Calculated properties

Calculations on Se [P3221] with r2SCAN+rVV10 yield an incompressibility of 17 GPa. When Se (hexagonal, P3121) is measured, the bulk modulus is 9.1 GPa (298 K).
Calculations on TmNi2P2 [I4/mmm] with r2SCAN yield an incompressibility of 165 GPa.
Calculations on BaMg<sub>6</sub>In<sub>6</sub> [Immm] with r2SCAN yield an incompressibility of 41 GPa.
Calculations on Ti<sub>3</sub>V<sub>3</sub>Au<sub>2</sub> [R32] with r2SCAN yield an incompressibility of 146 GPa.
Calculations on Ta<sub>2</sub>S<sub>3</sub> [P6<sub>3</sub>22] with r2SCAN yield an incompressibility of 116 GPa.
Calculations on Cu<sub>2</sub>ScInO<sub>4</sub> [P-3m1] with r2SCAN yield an incompressibility of 145 GPa.
Calculations on Yb2AlSi2 [P4/mbm] with r2SCAN yield an incompressibility of 76 GPa.
Calculations on TiNb3Ga2C2 [P3m1] with r2SCAN yield an incompressibility of 180 GPa.
Calculations on FeAl<sub>6</sub>Ge<sub>2</sub> [P-62m] with r2SCAN yield an incompressibility of 93 GPa.
Calculations on SrLaAl<sub>3</sub>O<sub>7</sub> [Cmm2] with r2SCAN yield an incompressibility of 119 GPa.
With r2SCAN, we obtain for Sr<sub>3</sub>Pd<sub>2</sub>Zn<sub>2</sub>P<sub>4</sub> [P-3m1] an incompressibility of 77 GPa.
Calculations on Ca<sub>2</sub>Ag<sub>3</sub>InGa<sub>4</sub> [P-4m2] with r2SCAN yield an incompressibility of 65 GPa.
Calculations on Ba<sub>2</sub>PdGe [R3m] with r2SCAN+rVV10 yield an incompressibility of 18 GPa.
With r2SCAN, we obtain for Hf<sub>4</sub>AlC<sub>2</sub>S [P-6m2] an incompressibility of 159 GPa.
Calculations on SnSb<sub>11</sub> [P3m1] with r2SCAN+rVV10 yield an incompressibility of 38 GPa.
Calculations on CaPtGe<sub>2</sub> [Immm] with r2SCAN yield an incompressibility of 100 GPa.
With r2SCAN, we obtain for Y<sub>2</sub>AgIn<sub>2</sub> [C2/m] an incompressibility of 68 GPa.
Calculations on Sc8O2N [P-3m1] with r2SCAN yield an incompressibility of 78 GPa.
With r2SCAN, we obtain for antiperovskite Sc<sub>3</sub>SnC an incompressibility of 108 GPa.
With r2SCAN, we obtain for Zr3TiO [Pm-3m] an incompressibility of 138 GPa.
Calculations on Ca4As2Te [Fd-3m] with r2SCAN+rVV10 yield an incompressibility of 36 GPa.
Calculations on Nd3MoO7 [P212121] with r2SCAN+U yield an incompressibility of 121 GPa.
With r2SCAN, we obtain for Ni<sub>6</sub>AlGe [P4/mmm] an incompressibility of 210 GPa.
Calculations on WMnSr$_{2}$O$_{6}$ [C2/m] with r2SCAN+U yield an incompressibility of 140 GPa.